Computed values

With DFT-PBE, we obtain for NbRuSr₂O₆ (#87) ((001) in-plane biaxial strain of -0.5%) a unit cell dimension a of 5.618 Å, a lattice parameter c of 8.071 Å, a crystal density of 6.065 g/cc, a mean nearest-neighbour (NN) spacing of 2.126 Å, a shortest Ru–neighbor distance in the first coordination shell of 2.020 Å and a longest Ru bond length in the first coordination shell of 2.036 Å. Calculations on V₂Ti₂HfN₅ (#160) ((0001) in-plane biaxial strain of +1.6%) with GFN1-xTB (tight binding) yield a strain energy of 6.828 meV/atom and a mean biaxial stress (tension positive) of 7.231 GPa.